Calculated properties

formula & case & functional & remark & ¹¹⁵In C_Q [MHz] & asymmetry parameter η of the electric field gradient tensor \\
\hline
InGaZnO$_{4}$ in a low-density amorphous state at 5.24 g/cm³ & In atom (with a share of the trapped electrons; neighbours O at 2.29, 2.41 and 2.50 Å; nearest metal Zn at 3.04 Å; 2.51 Å from the defect) at interstitial H (charge -1; as a hydroxyl; nearest metals In at 2.5 Å, In at 2.7 Å, Zn at 2.8 Å, In at 2.8 Å and In at 3.1 Å) & r²SCAN & such values missed their lab check, which had only other elements; a learned potential made the glass; metals trap two of the electrons, and in HSE06 such forms are almost never as stable as charge +1; includes a lasting rearrangement of the glass & -185 & 0.52 \\